## 4H-SiC, Zn$_{\mathrm{Si}}$ defect, 4H, Si(h) site, q = -2
r2SCAN results
on-site force constant of Zn along the softest direction: 13.1 eV/Å²
on-site IFC of Zn (intermediate axis): 13.6 eV/Å²
on-site force constant of Zn along the stiffest direction: 13.6 eV/Å²